Computed values

With r2SCAN with HSE06 band edges, we obtain for the point defect Au_Zn in wurtzite ZnO an unpaired electron number in the q = +1 state of 0.00, an unpaired electron number in the q = 0 state of 1 and an unpaired electron number in the q = -1 state of 0.00.

Calculations on the point defect Al_Si in monoclinic CaGeSiO5 in No. 15 with r2SCAN with HSE06 band edges (remark: further charges may be stable) yield an unpaired electron number in the q = 0 state of 1 and an unpaired electron number in the q = -1 state of 0.00.

With r2SCAN+rVV10 with HSE06 band edges, we obtain for the point defect Va_Se in monoclinic BaB2Se4 in No. 9 (position 4a, x/a = 0.1, y/b = 0.22, z/c = 0.53) (remark: further charges may be stable) an unpaired electron number in the q = +2 state of 0.00, an unpaired electron number in the q = +1 state of 1 and an unpaired electron number in the q = 0 state of 0.00.

Calculations on Cr on Zn's site in orthorhombic ZnGeN2 in Pna21 with r2SCAN with HSE06 band edges yield an unpaired electron number in the q = +2 state of 2, an unpaired electron number in the q = +1 state of 3 and an unpaired electron number in the q = 0 state of 4.